First-principles data

[r2SCAN on HSE06 geometries] baddeleyite (zirconium dioxide), interstitial hydrogen neighboring interstitial fluorine, charge +1, spin 1/2, about C1 symmetry, nucleus: Zr with 7 O at 2.07 to 2.24 Å, 2.19 Å from the atom with the most spin (remark: the isotropic part is numerically unsure by about 3 MHz; the isotropic part lacks core polarization; in a test radical the isotropic part was over 25% off the all-electron value): isotropic ⁹¹Zr HFCC = 10.4 MHz
[PBEsol on HSE06 geometries] ordered Hf0.5Zr0.5O2 (Pc, #7), oxygen vacancy, polar orthorhombic phase, Hf and Zr in alternate (001) planes, charge +1, spin 1/2, on the O site with 1 Hf and 2 Zr at a mean 2.11 Å, about C1 symmetry, nucleus: Zr with 6 O at 2.01 to 2.25 Å, 3.94 Å from the atom with the most spin (remark: the isotropic part is numerically unsure by about 3 MHz; the isotropic part lacks core polarization): isotropic ⁹¹Zr HFCC = -30.5 MHz